Computed values

Formula, System, Theory, Remark, Projectile kinetic energy at 0.5 fs [eV], Projectile kinetic energy at 2.9 fs [eV], Projectile kinetic energy at 5.3 fs [eV], Projectile kinetic energy at 7.8 fs [eV], Projectile kinetic energy at 10.5 fs [eV], Projectile kinetic energy at 13.6 fs [eV]
clean W(100), "one impact of a neutral 15 eV He atom, θ = 0° from the surface normal, impact parameter b = 0.93 Å (W, top layer) and 1.44 Å (W, depth 1.5 Å), T_slab = 0 K, depth = 0 at the topmost host atom, negative above", r2SCAN molecular dynamics, "one trajectory, not a mean", 14.97, 14.90, 14.72, 13.91, 8.22, 11.04